We ran PET-OMat-S (machine-learned potential) on a neutral titanium antisite on the molybdenum site in orthorhombic MoTi (space group Cmmm, No. 65) (supercell size: 32 atoms, chemical potential limit: Ti-rich) and found that its formation energy is 0.0 eV.
We ran PBE+D3(BJ) on an ultrathin sheet of monoclinic ordered Mg0.5Zn0.5Cl2 (space group P2/m, No. 10) (2-layer stack) and found that its cleavage energy is 0.2 J/m2.
When orthorhombic Ba2O9SnSrZr2 (space group Cmmm, No. 65) is calculated with PBE, the shear modulus (Hill average) is 87.25 GPa, the Young's modulus (Hill average) is 218.5 GPa, the highest zone-centre vibration of the computed cell is 740.0 cm⁻¹, the Poisson's ratio (Hill average) is 0.252, the longitudinal speed of sound in a polycrystal is 6.579 km/s and the transverse speed of sound in a polycrystal is 3.788 km/s.
When Cl substituting for O in cubic Ag2O (space group Pn-3m) (1 in 8) is calculated with SCAN (remark: doubtful: it includes the strain energy of another functional's geometry), the substitution energy is 1.3 eV.
We ran PET-OMat-S (machine-learned potential) on the (11-20) surface of trigonal CoFe3NiPt (space group P3m1, No. 156) (t_film = 4.0 Å) and found that its surface energy is 1.9 J/m2.
When a neutral vacancy on the sulfur sublattice (next to 3 Cd and 3 Pb) in trigonal CdPb2S2Se (space group P3m1, No. 156) (24-atom supercell, elemental reference states) is calculated with r2SCAN (remark: doubtful: it includes the strain energy of another functional's geometry), the formation energy is 2.8 eV.
We ran TPSS on the (110) surface of tetragonal ordered PbTe0.5S0.5 (space group P4/mmm, No. 123) (t_film = 6.3 Å) and found that its electron affinity is 3.5 eV.
When the (010) surface of monoclinic CoSe4V2 (space group C2/m, No. 12) (t_film = 8.3 Å) is calculated with PBEsol (remark: doubtful: a missing or small moment may come from starting with too little spin, or none), the density of states within about 0.2 eV of the Fermi level is 0.867 states/eV per atom.